V9Mn2 [#12] | r2SCAN | shear modulus μ: 54.4 GPa | elastic modulus (E): 151 GPa | transverse contraction ratio: 0.38 | calculated density: 6.81 g/cc | B: 214 GPa | universal anisotropy factor AU: 1.6
W2Co5Rh [Amm2] | r2SCAN | shear modulus μ: 131 GPa | elastic modulus (E): 334 GPa | transverse contraction ratio: 0.28 | calculated density: 13.2 g/cc | B: 251 GPa | universal anisotropy factor AU: 0.16